Simulation summary

formula; space group; case; theory; remark; result
ZnO; -; pair made of a fluorine-for-oxygen substitution and a copper-for-zinc substitution (F_{O}–Cu_{Zn}), charge +1, spin 1/2, about Cs symmetry, nucleus: O with 1 Cu at 1.87 Å and 3 Zn at 1.97 to 2.01 Å, 1.87 Å from the atom with the most spin, mean of 2 alike; r²SCAN on HSE06 geometries; in a test radical the isotropic part was over 25% off the all-electron value; "isotropic ¹⁷O hyperfine coupling a -18.1 MHz; axial ¹⁷O hyperfine coupling b (A∥ = a + 2b) -14.8 MHz"
monoclinic HfO2; P21/c; interstitial Fe, charge +3, spin 3/2, about Ci symmetry, nucleus: O with 3 Hf at 2.07 to 2.08 Å, 3.63 Å from the atom with the most spin, mean of 2 alike; r²SCAN on HSE06 geometries; in a test radical the isotropic part was over 25% off the all-electron value; "isotropic ¹⁷O hyperfine coupling a -0.66 MHz; axial ¹⁷O hyperfine coupling b (A∥ = a + 2b) -0.52 MHz"
alpha-Al2O3; -; pair made of a missing aluminum atom and a carbon-for-aluminum substitution (V_{Al}–C_{Al}), charge -1, spin 1/2, about C1 symmetry, nucleus: O with 3 Al at 1.77 to 1.86 Å, 3.14 Å from the atom with the most spin; DD-PBE0 on HSE06 geometries; -; "isotropic ¹⁷O hyperfine coupling a -3.08 MHz; axial ¹⁷O hyperfine coupling b (A∥ = a + 2b) -2.37 MHz; quadrupole coupling eQVzz/h of ¹⁷O 2.72 MHz; net spin on the atom (in its Voronoi cell) 0.012 electrons"
anatase TiO2; I4_1/amd; pair made of a missing oxygen atom and an aluminum-for-titanium substitution (V_{O}–Al_{Ti}), charge +2, spin 1/2, about C1 symmetry, nucleus: O with 3 Ti at 1.92 to 2.00 Å, 2.73 Å from the atom with the most spin; DD-PBE0 on HSE06 geometries; the defect's images may have set the spin's place; "isotropic ¹⁷O hyperfine coupling a -7.37 MHz; axial ¹⁷O hyperfine coupling b (A∥ = a + 2b) -6.77 MHz; quadrupole coupling eQVzz/h of ¹⁷O -1.06 MHz; net spin on the atom (in its Voronoi cell) 0.039 electrons"
α-quartz SiO2; P3_221; pair made of a carbon-for-oxygen substitution and a carbon-for-oxygen substitution (C_{O}–C_{O}), charge -1, spin 1/2, about C1 symmetry, nucleus: O with 2 Si at 1.60 to 1.65 Å, 2.86 Å from the atom with the most spin; DD-PBE0 on HSE06 geometries; -; "isotropic ¹⁷O hyperfine coupling a -11.4 MHz; axial ¹⁷O hyperfine coupling b (A∥ = a + 2b) -3.61 MHz; quadrupole coupling eQVzz/h of ¹⁷O -5.04 MHz; net spin on the atom (in its Voronoi cell) 0.022 electrons"
m-ZrO2; -; pair made of an oxygen interstitial and an oxygen interstitial (O_{i}–O_{i}), charge +1, spin 1/2, about C1 symmetry, nucleus: O with 3 Zr at 2.07 to 2.15 Å and 1 O at 2.24 Å, 2.24 Å from the atom with the most spin; PBEsol on HSE06 geometries; -; "isotropic ¹⁷O hyperfine coupling a -18.9 MHz; axial ¹⁷O hyperfine coupling b (A∥ = a + 2b) -26.9 MHz; quadrupole coupling eQVzz/h of ¹⁷O -1.75 MHz; net spin on the atom (in its Voronoi cell) 0.170 electrons"
InGaZnO4; P2/m; pair made of a missing oxygen atom and a nitrogen-for-oxygen substitution (V_{O}–N_{O}), Ga and Zn ordered in rows, charge 0, spin 1/2, on the O site with 2 Ga and 2 Zn at a mean 1.99 Å and the O site with 2 Ga and 2 Zn at a mean 2.03 Å, about C1 symmetry, nucleus: O with 2 Ga at 1.88 to 2.07 Å and 2 Zn at 2.02 to 2.04 Å, 2.07 Å from the atom with the most spin; DFT-HSE06; this charge is never the stable one; "isotropic ¹⁷O hyperfine coupling a -61.1 MHz; axial ¹⁷O hyperfine coupling b (A∥ = a + 2b) -9.19 MHz; quadrupole coupling eQVzz/h of ¹⁷O 1.87 MHz; field-gradient asymmetry η 0.86; net spin on the atom (in its Voronoi cell) 0.064 electrons; net s spin on the atom (in its PAW sphere) 0.007 electrons"
monoclinic Ga2O3; -; pair made of hydrogen at an interstitial site and a magnesium-for-gallium substitution (H_{i}–Mg_{Ga}), charge +1, spin 1/2, on the Ga site with 6 O at a mean 2.00 Å, about C1 symmetry, nucleus: O with 2 Ga at 1.92 to 2.11 Å and 1 Mg at 2.13 Å, with the most spin; r²SCAN on HSE06 geometries; in a test radical the isotropic part was over 25% off the all-electron value; "isotropic ¹⁷O hyperfine coupling a -91.7 MHz; axial ¹⁷O hyperfine coupling b (A∥ = a + 2b) -111 MHz"
ordered Hf0.5Zr0.5O2; Pc; silicon-for-hafnium substitution (Si_{Hf}), polar orthorhombic phase, Hf and Zr in alternate (001) planes, charge -1, spin 1/2, about C1 symmetry, nucleus: O with 1 Si at 1.69 Å and 2 Zr at 2.09 to 2.27 Å, 1.69 Å from the atom with the most spin; r²SCAN on HSE06 geometries; in a test radical the isotropic part was over 25% off the all-electron value; "isotropic ¹⁷O hyperfine coupling a -36.1 MHz; axial ¹⁷O hyperfine coupling b (A∥ = a + 2b) -6.28 MHz"
bixbyite In2O3; -; scandium-for-indium substitution (Sc_{In}), charge +1, spin 1/2, on the In site with 6 O at a mean 2.19 Å, about C1 symmetry, nucleus: O with 1 Sc at 2.19 Å and 3 In at 2.21 to 2.52 Å, with the most spin; PBEsol on HSE06 geometries; -; "isotropic ¹⁷O hyperfine coupling a -16.9 MHz; axial ¹⁷O hyperfine coupling b (A∥ = a + 2b) -63.8 MHz; quadrupole coupling eQVzz/h of ¹⁷O -6.15 MHz; net spin on the atom (in its Voronoi cell) 0.433 electrons"
hafnon (HfSiO4); -; pair made of a missing oxygen atom and a missing oxygen atom (V_{O}–V_{O}), charge -3, spin 1/2, about C1 symmetry, nucleus: O with 1 Si at 1.62 Å and 2 Hf at 2.09 to 2.26 Å, 2.26 Å from the atom with the most spin; DFT-HSE06; -; "isotropic ¹⁷O hyperfine coupling a -7.82 MHz; axial ¹⁷O hyperfine coupling b (A∥ = a + 2b) -4.31 MHz; quadrupole coupling eQVzz/h of ¹⁷O -3.21 MHz; field-gradient asymmetry η 0.81; net spin on the atom (in its Voronoi cell) 0.045 electrons; net s spin on the atom (in its PAW sphere) 0.001 electrons"
antiferrodistortive SrTiO3; -; pair made of hydrogen at an interstitial site and a missing strontium atom (H_{i}–V_{Sr}), charge 0, spin 1/2, about C1 symmetry, nucleus: O with 2 Ti at 1.88 to 1.98 Å and 3 Sr at 2.61 to 2.78 Å, 2.77 Å from the atom with the most spin; r²SCAN on HSE06 geometries; "this charge is never the stable one; some of the distortion may be the host's own; in a test radical the isotropic part was over 25% off the all-electron value"; "isotropic ¹⁷O hyperfine coupling a -7.34 MHz; axial ¹⁷O hyperfine coupling b (A∥ = a + 2b) -7.54 MHz"
3C-SiC; F-43m; O on C's site next to a vacancy of Si, 3C polytype, charge -1, spin 1/2, about Cs symmetry, nucleus: O with 3 Si at 1.83 Å, part of the defect, 3.5 Å from the atom with the most spin; DFT-HSE06; -; "isotropic ¹⁷O hyperfine coupling a 2.79 MHz; axial ¹⁷O hyperfine coupling b (A∥ = a + 2b) -0.30 MHz; quadrupole coupling eQVzz/h of ¹⁷O 7.26 MHz; field-gradient asymmetry η 0.01; net spin on the atom (in its Voronoi cell) 0.001 electrons"
zircon (ZrSiO4); -; nitrogen-for-oxygen substitution (N_{O}), charge 0, spin 1/2, about Cs symmetry, nucleus: O with 1 Si at 1.63 Å and 2 Zr at 2.13 to 2.27 Å, 3.07 Å from the atom with the most spin, mean of 2 alike; DFT-HSE06; -; "isotropic ¹⁷O hyperfine coupling a -1.70 MHz; axial ¹⁷O hyperfine coupling b (A∥ = a + 2b) -1.52 MHz; quadrupole coupling eQVzz/h of ¹⁷O -2.70 MHz; field-gradient asymmetry η 0.80; net spin on the atom (in its Voronoi cell) 0.009 electrons; net p spin on the atom (in its PAW sphere) 0.007 electrons"